Computed values

Compound & Case & Functional & Remark & Result \\
\hline
Ru(0001), with a quarter layer of O in hcp hollows (2×2) & C atom (in a molecule with no bond to the surface; bonded to 2 H, O and C) of intact adsorbed SiMe3(OEt), coverage 0.99 per nm² & r²SCAN ΔSCF on r²SCAN+rVV10 geometries & not checked against measurements & core-level C 1s binding-energy shift (relative to C bonded to 2 H, O and C in gaseous SiMe3(OEt), after adding the adsorbate-free surface's work function) -0.50 eV; initial-state part of the C 1s shift (relative to C bonded to 2 H, O and C in gaseous SiMe3(OEt), after adding the adsorbate-free surface's work function) 1.27 eV; final-state (screening) part of the C 1s shift (relative to C bonded to 2 H, O and C in gaseous SiMe3(OEt), after adding the adsorbate-free surface's work function) -1.77 eV \\
(-111) face of monoclinic-phase HfO$_{2}$ hydroxylated to 2.3 terminal and 2.3 bridging OH nm⁻² with 2.3 coadsorbed H$_{2}$O nm⁻² & C atom (bonded to 3 H and C; one of 4 alike) of intact adsorbed Hf(NEtMe)4, coverage 0.76 per nm² & PBEsol ΔSCF on r²SCAN+rVV10 geometries & not checked against measurements; at best metastable, as a reacted form is lower; a bond of the surface opens & ΔBE(C 1s) vs. C bonded to 3 H and 1 C in Hf(NEtMe)4(g) -0.50 eV \\
adsorbate-free W(110) & C atom (in CH3; bonded to 3 H, and to 3 W of the surface; one of 2 alike) of the adsorbed product of the step AlMe2* → AlMe* + Me* (earlier: AlMe3 monomer dissociates at its bond to Me), coverage 0.88 per nm² & RPBE ΔSCF on r²SCAN+rVV10 geometries & not checked against measurements; the product may have lower forms & ΔBE(C 1s) vs. C bonded to 3 H and Al in AlMe3(g) (adsorbate-free surface work function added) -0.25 eV \\
adsorbate-free Cu(111) & C atom (bonded to 3 H and O; one of 4 alike) of intact adsorbed Ti(OMe)4, coverage 1.14 per nm² & r²SCAN ΔSCF on r²SCAN+rVV10 geometries & not checked against measurements; the hole is probably overscreened in this small cell; a charge-transfer final state, so the main line may lie higher & core-level C 1s binding-energy shift (relative to C bonded to 3 H and O in gaseous Ti(OMe)4, after adding the adsorbate-free surface's work function) -0.19 eV; final-state (screening) part of the C 1s shift (relative to C bonded to 3 H and O in gaseous Ti(OMe)4, after adding the adsorbate-free surface's work function) -1.53 eV \\
hydroxylated α-Al2O3(1-102), with 4.1 terminal OH and 4.1 bridging OH per nm² & C atom (in CH3; bonded to 3 H, and to Al of the surface) of reacted AlMe3 (split into C2H6Al (on Al and O) and CH3 (on Al)), coverage 0.82 per nm² & PBEsol ΔSCF on r²SCAN+rVV10 geometries & not checked against measurements; other products may be lower & ΔBE(C 1s) vs. C bonded to 3 H and Al in AlMe3(g) -1.93 eV \\
α-cristobalite SiO2(101) with 4.9 single silanols per nm² & C atom (in C4H12N2P; bonded to 3 H and N; one of 4 alike) of the adsorbed product of the step O-H* + P(NMe2)3 → O-P(NMe2)2* + HNMe2, coverage 0.61 per nm² & r²SCAN ΔSCF on r²SCAN+rVV10 geometries & not checked against measurements; the product may have lower forms & core-level C 1s binding-energy shift (relative to C bonded to 3 H and N in gaseous P(NMe2)3) 0.54 eV; initial-state part of the C 1s shift (relative to C bonded to 3 H and N in gaseous P(NMe2)3) 0.98 eV; final-state (screening) part of the C 1s shift (relative to C bonded to 3 H and N in gaseous P(NMe2)3) -0.44 eV \\
bare wurtzite ZnO(10-10) & C atom (in C2H5; bonded to 3 H and C) of the adsorbed product of the step ZnEt2 → ZnEt* + Et*, coverage 0.75 per nm² & HSE06 ΔSCF on r²SCAN+rVV10 geometries & not checked against measurements; the product may have lower forms & core-level C 1s binding-energy shift relative to C bonded to 3 H and C in gaseous ZnEt2 -1.02 eV \\
clean (-111) face of ZrO$_{2}$ in the monoclinic phase & C atom (bonded to 3 F and C) of intact adsorbed CF3COOH, coverage 0.75 per nm² & PBEsol ΔSCF on r²SCAN+rVV10 geometries & not checked against measurements; at best metastable, as a reacted form is lower; a bond of the surface opens & C 1s core-level shift with respect to C bound to 3 F and another C in gaseous CF$_{3}$COOH -2.18 eV \\